crystal & symmetry & case & method & remark & calculated smallest direct gap [eV] \\
\hline
Zn3Al2SnO8 & Cm & - & DFT-r2SCAN & - & 2.375 \\
LaYO$_3$ & P3m1, #156 & -3.6% biaxial strain in the (11-20) plane & GW (G0W0 from PBE) & - & 5.696 \\
CaZnO$_2$ & I4$_1$/amd, #141 & - & DFT-PBEsol & - & 3.100 \\
AlBNSb & P$\bar{6}$m2, #187 & - & DFT (LDA) & doubtful: the gap is so narrow that the bands may be crossed or inverted & 0.020 \\